{"compound": "Ge1 O5 Sn1 Sr1", "space_group": "#2", "method": "r2SCAN+rVV10", "net moment [μB/atom]": 0.00}
{"compound": "Ta2 Ti1 W8", "space_group": "#12", "method": "DFT (r2SCAN)", "volume [Å³/atom]": 16.2}
{"compound": "Mo1 O5 Y2", "space_group": "#62", "system": "(001) face", "method": "DFT (r2SCAN)", "surface energy [J/m2]": 1.20}
{"compound": "Ag1 F4 Mn1", "space_group": "#14", "method": "r2SCAN+U", "bulk modulus [GPa]": 60}
{"compound": "Fe3 Ge2", "space_group": "#166", "system": "(10-11) face", "method": "DFT (r2SCAN)", "work function [eV]": 4.63}
{"compound": "Sc16Cu32Ga15N", "space_group": "Im-3m", "method": "DFT-PBEsol", "volume [Å³/atom]": 14.1}
{"compound": "C4 Co4 Na12 O28 P3 Ta1", "space_group": "#1", "method": "r2SCAN+U", "calculated band gap [eV]": 3.64}
{"compound": "Ba1 Ca1 Sn1", "space_group": "#62", "method": "r2SCAN+rVV10", "bulk modulus [GPa]": 31}
{"compound": "Ag2HgSiTeSe3", "space_group": "Cm", "system": "(010) surface", "method": "DFT (r2SCAN)", "remark": "on (010), C next to Ag, H to Se", "energy of CH4's fragments side by side in r2SCAN [eV]": 1.37}
{"compound": "Cu1 Mg4 Ni1", "space_group": "#180", "method": "DFT (r2SCAN)", "energy of formation [eV/atom]": -0.11}
{"compound": "Dy1 Se2 Tl1", "space_group": "#166", "method": "DFT (r2SCAN)", "density [g/cm³]": 7.51, "energy above competing phases [meV/atom]": -48, "experiment": "density = 7.44 g/cm³ (α-NaFeO2 type, X-ray)"}
{"compound": "Li7Mo12S16", "space_group": "P1", "method": "DFT (r2SCAN)", "shear modulus [GPa]": 32, "Young's modulus [GPa]": 82}
{"compound": "vanadium diselenide (VSe2)", "space_group": "#194", "method": "optB88-vdW", "exfoliation energy [meV/Å²]": 25.94}
{"compound": "Cd7 Sb16 Zr1", "space_group": "#5", "method": "hybrid DFT (HSE06)", "calculated band gap [eV]": 0.00}
{"compound": "As3 In5 S3", "space_group": "#25", "method": "the study of doping limits (r2SCAN, against HSE06's band edges)", "n-type doping limit below the conduction-band bottom [eV]": -0.43, "p-type doping limit above the valence-band top [eV]": 0.48}
{"compound": "Ag16 Ge8 Hg7 Nb1 S32", "space_group": "#1", "method": "DFT (r2SCAN)", "energy of formation [eV/atom]": -0.30}
{"compound": "lanthanum yttrium oxide (LaYO3)", "space_group": "#73", "system": "(111) face", "method": "HSE06, as a correction to r2SCAN", "electron affinity by HSE06 [eV]": 0.98, "ionisation energy by HSE06 [eV]": 6.22}
{"compound": "Mo1 Ni1 P8", "space_group": "#163", "system": "(11-20) face, no spin", "method": "DFT (r2SCAN)", "surface energy [J/m2]": 1.12}
{"compound": "rubidium hexahydroxostannate (Rb2Sn(OH)6)", "space_group": "#148", "method": "r2SCAN+rVV10", "energy of formation [eV/atom]": -1.48}
{"compound": "As1 S1 Y2", "space_group": "#166", "system": "(10-14) face", "method": "r2SCAN+rVV10", "work function [eV]": 2.79}
{"compound": "La2 Mg1 Ni1 O6", "space_group": "#148", "method": "r2SCAN+U", "elongation of the equilibrium shape": 1, "flatness of the equilibrium shape": 1.01, "share of the equilibrium shape on its main form of face [%]": 48, "mean surface energy of the equilibrium shape [J/m²]": 1.41, "formation energy of a 5 nm particle [eV per atom]": -2.699, "sphericity of the equilibrium shape": 0.92}
{"compound": "Ge2 O6 Sn1", "space_group": "#136", "method": "hybrid DFT (HSE06)", "calculated band gap [eV]": 3.21}
{"compound": "Ag1 Cd1 Ga1 S3", "space_group": "#8", "method": "the study of doping limits (r2SCAN+rVV10, against HSE06's band edges)", "n-type doping limit below the conduction-band bottom [eV]": 0.24, "p-type doping limit above the valence-band top [eV]": 0.22}
{"compound": "Cu1 Ge4 Zr2", "space_group": "#63", "system": "(171) face", "method": "the study of adsorption in HSE06 (starting from r2SCAN's structures)", "adsorption energy of OH by HSE06 [eV]": -1.26}
{"compound": "CdZnGe2As4", "space_group": "I-4", "system": "(100) surface", "method": "r2SCAN+rVV10", "surface energy [J/m2]": 0.79}
{"compound": "O33 Pb27 Ta1 Ti2", "space_group": "#1", "method": "r2SCAN+rVV10", "bulk modulus [GPa]": 43}
{"compound": "Ca2 F7 Rb3", "space_group": "#139", "method": "hybrid DFT (HSE06)", "calculated band gap [eV]": 8.21}
{"compound": "ordered AlSb0.5P0.5", "space_group": "#122", "method": "hybrid DFT (HSE06)", "calculated band gap [eV]": 1.80}
{"compound": "As1 Sc1 Te1", "space_group": "#129", "method": "r2SCAN+D4", "density [g/cm³]": 6.22, "energy above competing phases [meV/atom]": 49, "states at Fermi level [per eV per atom]": 0.31}
{"compound": "Co1 Ru3 Y2", "space_group": "#166", "method": "DFT (r2SCAN)", "largest atomic moment [μB]": 1.60, "magnetisation [T]": 0.09, "size of the spin polarisation at Fermi level [%]": 29, "lead of parallel spins over the best other order [meV per magnetic atom]": 29}
{"compound": "Au1 Mn1", "space_group": "#123", "method": "DFT (r2SCAN)", "calculated band gap [eV]": 0.00, "experiment": "Au1 Mn1 (phase not stated): band gap = 0 eV (metallic, no gap)"}
{"compound": "Al2 Ni6 Tb3", "space_group": "#229", "method": "DFT (r2SCAN)", "remark": "4f moments left out", "net moment [μB/atom]": 0.00}